First-principles data

Task: estimate the DFT (LDA) result for Al₃As₅GaIn₃P₂ [Cm, monoclinic] (remark: doubtful: it includes the strain energy of another functional's geometry).
Answer: alloy formation enthalpy from the Cm parent compounds In₃Al₄P₂As₅ and In₃Ga₄P₂As₅ 1.900 meV atom⁻¹